Simulation summary

[PBEsol] cubic MgAg6Cl8 in Fm-3m: directionally averaged hole effective mass (harmonic mean) = 0.657 m₀, Hill shear modulus = 8.33 GPa, VRH Young's modulus = 23.61 GPa, elastic tensor component C11 = 65.14 GPa, elastic tensor component C12 = 38.19 GPa